Simulation summary

* hydroxylated wurtzite ZnO(0001) (5.6 bridging OH/nm²), surface Zn atom (bonded to 4 O; 1.3 Å below the adsorbate-free surface's top heavy atom; Zn-O 1.97 to 2.08 Å; one of 2 alike) beside reacted SiH4 (split into SiH3 (on O) and H (on Zn)), coverage 0.92 per nm²: r2SCAN ΔSCF on r2SCAN+rVV10 geometries (remark: its lab check passed, but had no case like this; the slab has an unscreened polarization field; other products may be lower) final-state (screening) contribution to the Zn 2p3/2 binding energy shift from the substrate line 0.24 eV